| compound | case | functional | bonded Ti–Br distance [Å] | distance from adsorbate Ti to the bonded surface Ni atom [Å] | vertical position with respect to the top non-H surface atom prior to adsorption [Å] |
|---|---|---|---|---|---|
| bare NiAl (110) substrate | Ti atom (bonded to 4 Br, and to Ni of the surface) of intact adsorbed TiBr4, adsorbed at a surface density of 1.08 × 10¹⁴ per cm² | r2SCAN+rVV10 | 2.53 | 2.26 | 2.1 |